Computed values

1. diamond cubic Si [Fd-3m], point defect Nb(i), charge +1, spin 1, about C3v symmetry, nucleus: Si with 4 Si at 2.34 to 2.46 Å and 1 Nb at 2.81 Å, 2.81 Å from the atom with the most spin, mean of 3 alike: r2SCAN on HSE06 geometries (remark: sensitive to the k-mesh; the isotropic part lacks core polarization) isotropic part of the ²⁹Si hyperfine tensor -0.59 MHz, ²⁹Si dipolar hyperfine coupling T (A∥ = a_iso + 2T) -2.36 MHz
2. 4H-SiC [P63mc], interstitial B, 4H polytype, charge +2, spin 1/2, about C3v symmetry, nucleus: Si with 4 C at 1.88 to 1.91 Å, 3.93 Å from the atom with the most spin, mean of 3 alike: PBEsol on HSE06 geometries (remark: the isotropic part lacks core polarization) isotropic part of the ²⁹Si hyperfine tensor -8.15 MHz, ²⁹Si dipolar hyperfine coupling T (A∥ = a_iso + 2T) -0.36 MHz